DFT results

Compound, Symmetry, System, Functional, Remark, Result
ScZrTe, P4/nmm, -, MACE-MPA-0 (machine-learned potential), without LO-TO splitting, highest Γ-point phonon frequency 210 cm⁻¹
SrScZn₄, Pmmm, with the lattice vectors of CaScZn₄, PBEsol+SOC, -, N(E) within ~0.2 eV of E_F 0.566 states/eV per atom
full-Heusler MnCo₂Al, -, -, HISS, "doubtful: the average over energy may be far from the value at the Fermi level itself, and can even change the other way", N(E) within ~0.2 eV of E_F 0.236 states/eV per atom
BaPdBiO₆, P312, -, rMS-RPBEl, -, atomic volume 16.9 Å³ per atom
Ni2CuAl, I4/mmm, -, PBEsol, -, elastic stiffness constant C13 170.0 GPa; elastic stiffness constant C33 221.6 GPa; elastic stiffness constant C44 136.0 GPa; Poisson's ratio (Hill) 0.313; longitudinal sound velocity v_l (polycrystalline) 6.184 km s⁻¹; v_t (polycrystal) 3.226 km s⁻¹
RbK4AuSb2, R-3m, -, PBEsol+D4+SOC, -, atomic volume 35.4 Å³ per atom
ordered HgS₀.₇₅Te₀.₂₅, R3m, -, r²SCAN, -, formation energy per atom -0.19 eV atom⁻¹
InHCl, I4/mmm, -, HSE06, -, lowest q = 0 optical phonon frequency ν_opt (minus sign if imaginary) 25.46 cm⁻¹
Sr₂RuGa, R3m, -, HSE06, without LO-TO splitting, highest Γ-point phonon frequency 245 cm⁻¹
ordered K₁.₅Na₀.₅CuAs, Pm, -, r²SCAN, -, effective mass of electrons 0.34 m₀
BaCuBSe₃, C2/m, -, PBEsol, -, lowest q = 0 optical phonon frequency ν_opt (minus sign if imaginary) -39.33 cm⁻¹
Pb₆S₅Te, C2/m, -, r²SCAN, doubtful, harmonic average of the effective mass of holes over crystal directions 0.147 m₀